Calculated properties

HfSe (P63/mmc) by DFT (PBEsol) -> ρ 11.43 g/cm3, ⟨d_NN⟩ 2.705 Å, lattice constant a 3.416 Å, lattice parameter c 7.404 Å, mean bond length between the Hf site and its 6 nearest neighbours 2.705 Å
ZrPt7 (Fm-3m) by r2SCAN meta-GGA -> ρ 19.08 g/cm3, ⟨d_NN⟩ 2.819 Å, lattice constant a 7.974 Å, mean bond length between the Zr site and its 12 nearest neighbours 2.819 Å
Ga2Ge2NY2 (I4/mmm, #139) by r2SCAN meta-GGA -> ρ 6.013 g/cm3, ⟨d_NN⟩ 2.383 Å, lattice constant a 4.267 Å, lattice parameter c 14.46 Å, mean bond length between the Ga site and its 2 nearest neighbours 2.134 Å
ordered Hg0.5Zn0.5S0.5Se0.5 (P2/m, #10) by r2SCAN meta-GGA -> ρ 7.779 g/cm3, ⟨d_NN⟩ 2.679 Å, lattice constant a 6.634 Å, b lattice parameter 3.860 Å, lattice parameter c 6.641 Å, angle β between the conventional lattice vectors a and c 108.8 deg